compound & system & functional & remark & result \\
\hline
Si substituting for Co at the coincidence interface of B20 CoSi(001) with Ru(0001) & one antisite atom per 0.96 nm², matched at 5:15 surface cells, rotated by 11.6°, Ru strained by 2.5% and -1.4% & r2SCAN & not checked against measurements; an idealized interface, with no sites tried inside the Ru; r2SCAN probably overstates its magnetism; the host has moments that may be an artifact; the interface was relaxed in a higher electronic state & energy change on moving the solute from a substitutional site in bulk CoSi to the most stable segregation site -2.37 eV \\
Ru substituting for Co at the coincidence interface of B20 CoSi(001) with Ti-terminated TiN(111) & substituting for Co 3.0 Å from the interface plane, one solute atom per 1.15 nm², matched at 6:15 surface cells, rotated by 0°, TiN strained by 1.5% and -2.4% & r2SCAN & not checked against measurements; an idealized interface, with no sites tried inside the TiN; r2SCAN probably overstates its magnetism; the host has moments that may be an artifact; the interface was relaxed in a higher electronic state & segregation energy relative to a substitutional site in bulk CoSi (negative = favorable segregation) -0.47 eV \\
Si-for-Co substitution at the B20 CoSi(001)‖Ti(0001) coincidence interface & one antisite atom per 1.15 nm², matched at 6:15 surface cells, rotated by 0°, Ti strained by 3.4% and -0.5% & RPBE & not checked against measurements; an idealized interface, with no sites tried inside the Ti; the partner has distorted; a lower, rearranged form isn't counted; the interface was relaxed in a higher electronic state & energy change on moving the solute from a substitutional site in bulk CoSi to the most stable segregation site -1.67 eV \\
S on Co sites at the coincidence-matched bcc Ta(110)/B20 CoSi(001) interface & one solute atom per 1.15 nm², matched at 6:15 surface cells, rotated by 1°, Ta strained by 2.7% and -3.2% & RPBE & not checked against measurements; an idealized interface, with no sites tried inside the Ta; a lower, rearranged form isn't counted; the interface was relaxed in a higher electronic state; the solute relaxes over 1 Å off that site & energy change on moving the solute from a substitutional site in bulk CoSi to the most stable segregation site -3.92 eV \\